Computed values

Crystal	Symmetry	System	Theory	Remark	Result
alpha-Al2O3	-	point defect Fe_i, charge -1, spin 1/2, about C1 symmetry, nucleus: Fe with 3 O at 1.86 to 2.08 Å and 3 Al at 2.14 to 2.26 Å, part of the defect and with the most spin	HSE06	this charge is never the stable one	net unpaired spin inside the atomic Voronoi polyhedron 1.213 electrons; atomic s spin population ρs (PAW sphere) -0.003 electrons; site-projected net spin of p character (PAW sphere) -0.001 electrons; integrated d spin density inside the atomic PAW sphere 1.204 electrons
wurtzite AlN with Be on 18.8% of the cation sites and compensating vacancies on 6.25% of the N sites	-	σ = 0, single SQS configuration, Al39Be9N45	PBEsol	-	piezoelectrically stiffened longitudinal sound velocity along the c axis 10.40 km/s
adsorbate-free Ir (111) facet	-	C atom (bonded to 3 H and C) of intact adsorbed EtOH, θ = 0.98 nm⁻²	RPBE ΔSCF on r²SCAN+rVV10 geometries	not checked against measurements	core-level C 1s binding-energy shift (relative to C bonded to 3 H and C in gaseous EtOH, after adding the adsorbate-free surface's work function) -0.92 eV
Pd_4/CH3–Si(111) (one CH3 on each top-layer Si atom)	-	most stable structure located, not reacted with the substrate	PBEsol	the same calculation in r2SCAN+rVV10 missed its lab check; may include a change of the surface itself; an atom lies within the surface; includes the cost of raising sunken adatoms to the surface; a much lower form may have been missed; rests on an intact structure that is metastable against reacting with the surface; a cluster reacted with the surface in this method; the flat form isn't level	−E_form per atom of the adsorbed cluster, relative to isolated adatoms (positive = stable) -1.70 eV; detachment energy of one atom to an isolated adatom -1.54 eV
transition state of the gas-phase ligand metathesis of GaF3 with AlH3 yielding GaHF2 and AlH2F	-	elementary reaction 2 of 2 in the spin-singlet route	ωB97X-D3(BJ)	-	length of the Ga–F bond that is cleaved in the reaction 2.10 Å; Ga-F Mayer bond order (bond broken by the reaction) 0.26; length of the Al–H bond that is cleaved in the reaction 3.13 Å; Al-H Mayer bond order (bond broken by the reaction) 0.06; Ga–H distance (bond formed in the reaction) 1.56 Å; MBO of the Ga–H bond that forms in the reaction 0.90
amorphous InGaZnO4 (cooled at 3 K/ps)	-	O atom (bonded to 2 Ga and 1 Zn; 3.00 Å from the defect) at an O vacancy (charge +2; the missing O was bonded to 1 In and 2 Ga; nearest metals Ga at 2.4 Å, Zn at 2.7 Å, Ga at 2.7 Å, In at 2.8 Å and Zn at 2.8 Å)	r²SCAN	not checked against measurements; a learned potential made the glass; without the cell's charged background, about 0.2 eV higher per unit of positive charge; with the core hole its sign may differ	initial-state O 1s core-level shift (CLS) from the mean O binding energy in the defect-free film 0.74 eV; O 1s binding energy shift without final-state effects, relative to the same atom in the absence of the defect 0.35 eV
amorphous Si3N4 film surface with NH2 and NH site densities of 4.3 and 4.3 nm⁻², respectively	-	H2 adsorbed on a full inhibitor layer of CF3COOH (bound by CF3COOH + NH2* → C2O2F3* + NH3; 3.4 per nm²), 1.16 nm² periodic slab model	rev-vdW-DF2//r²SCAN+rVV10	r2SCAN+rVV10 missed its lab check on layers' densities and losses; one patch of a glass that a learned potential made; the slab has a lower form	energy of molecular adsorption, with negative values meaning bound -0.12 eV
C at the interface of a Σ13 (510)[001] symmetric tilt bicrystal of fcc Cu	-	interstitial, 3.07 solute atoms/nm²	PBEsol + Landauer transport	the same calculation in r2SCAN missed its lab check on pure metals' clean boundaries; may not be converged	excess specific resistance relative to the clean boundary 0.303 fΩ m²; ASR (area-specific resistance) 0.415 fΩ m²; average electron reflection coefficient 32.0 %; G/A (Landauer) 0.7708 ×10¹⁵ S/m²
RuSi(110) (CsCl type, Ru/Si-terminated): cyclo[C(CH2CH3)(SiCl3)CHCHCHCH]* → cyclo[C(CH2CH3)(SiCl2)CHCHCHCH]* + Cl*	-	-	harmonic transition-state theory on RPBE//rev-vdW-DF2	-	300 °C reverse rate constant per site at unit coverages, log10(k/s⁻¹) -3.4; log10 of the reactive sticking coefficient at 300 °C -25.4
CH4 adsorbate on F-modified α-cristobalite SiO2(101) (F: 4.9 nm⁻²)	-	molecular adsorption, coverage 0.61 nm⁻²	ωB97M-V//r²SCAN+rVV10	not checked against measurements	energy of adsorption, negative when adsorption is favorable -0.16 eV
hydrolysis of the Sc–N bond in the ScN cluster model Sc(OH)2(H2O)-NHSc(OH)2(H2O) by H2O in aqueous solution	-	hydrolyzed in pure water, 3 more waters included explicitly	PBE0-D3(BJ)/SMD//B3LYP-D4	this method missed its lab check; the change with temperature is unreliable; the metal has fewer neighbors than in many solids, so may react far more easily than its film; the metal may hold too few waters; ωB97M-V's barriers on metals are below measured ones; forms with a further bridge, which can be much lower, were left out	base-10 logarithm of the per-bond Eyring rate (s⁻¹) in neat water at 80 °C 5.7; base-10 logarithm of the per-bond Eyring rate (s⁻¹) in neat water at 160 °C 6.7
In_2 supported on single-layer h-BN	-	most stable of the structures adsorbed flat	r²SCAN+rVV10	-	smallest In-In separation within the cluster 3.00 Å; d_min to surface N 3.09 Å; qB(cluster) 0.07 e; μ_spin(cluster), Hirshfeld 1.8 μB; E_adh (vs. isolated cluster at its as-adsorbed geometry, positive if bound) 0.57 eV
GaMe3 adsorbed on Mo(110), with half a layer of O in threefold hollows (2×1)	-	coverage 0.89 per nm², reacted: split into GaC2H6 (on O) and CH3 (on Mo), 1 Ga-C bond opened	r²SCAN+rVV10	not checked against measurements; other products may be lower	ΔE_ads, reactive, from the gas phase (exothermic < 0) -1.92 eV
amorphous indium gallium zinc oxide with an atomic ratio of In:Ga:Zn = 1:3:2	-	O atom (bonded to 2 Ga and 1 Zn at 1.82 to 2.13 Å), no defects, quench #1	HSE06 on r²SCAN geometries	such values missed their lab check; a learned potential made the glass	C_Q (e²qQ/h) of ¹⁷O 5.00 MHz
wurtzite ZnO	P63mc	As on Zn's site, charge +1, no free-carrier scattering, 1e20 defects/cm³	r²SCAN + T-matrix and Boltzmann transport	this method missed its lab check on dopants that give free carriers; the defect's scattering is probably a little low; the longest shear waves are probably too slow	mode-averaged phonon-defect scattering rate at 0.5 THz with only the interatomic force constants (IFCs) perturbed 0.25 ns⁻¹; mode-averaged phonon-defect scattering rate at 1 THz with only the interatomic force constants (IFCs) perturbed 3.6 ns⁻¹
HF-adsorbed β-Ga2O3(010) (rearranged, initially clean, 15.3 molecules/nm²)	-	in-plane supercell area: 1.37 nm2	RPBE//r²SCAN+rVV10	a rebuilt layer, which a real surface needn't reach	vacuum level offset between the modified and unmodified surfaces (modified minus unmodified), referenced to the bulk-like region of the slab -0.39 eV